DFT results

hexagonal lanthana, Sn-for-La substitution, spin magnetic moments of 0 and 1 μB in charge states +1 and 0, respectively, metastable in charge state 0 by DD-r2SCAN (remark: one charge is never the lowest (negative U); from an extrapolated curve; such values missed their lab check) → energy released on relaxing charge state 0 from the equilibrium geometry of charge state +1 to its own 2.26 eV